Calculated properties

crystal	space group	case	theory	result
ScAuAg	I4mm	+2% uniaxial strain parallel to [110]	r²SCAN+SOC	DOS near EF (about ±0.2 eV) 0.357 states/eV per atom; average vF 5.585 10⁵ m/s; strain energy 4.022 meV per atom; uniaxial stress σ (positive in tension) 3.485 GPa
ordered RbIBr₁.₅Cl₀.₅	R3m	-	r²SCAN	electron band mass 1.30 mₑ